Calculated properties

| Compound | System | Method | Remark | Vibrational frequency in the harmonic approximation [1/cm] |
|---|---|---|---|---|
| α-cristobalite SiO2(101) surface with 4.9 single silanol groups per nm² | band of the bend of OH bonded to La and Si (mixed with the Si-O stretch of OH bonded to La and Si; the 3rd highest in wavenumber of 3 such; one mode per cell) at the reacting site before the step La-O-H* + Hf(NMe2)4 → La-O-Hf(NMe2)3* + HNMe2 (earlier: LaCp3 binds at O-H and loses Cp as CpH, then H2O replaces the grafted group's Cp with OH, releasing CpH (twice)), 1.6 nm² per periodic cell | rev-vdW-DF2 | such values missed their lab check in r2SCAN+rVV10; other bonds also changed, which the equation doesn't show | 909 |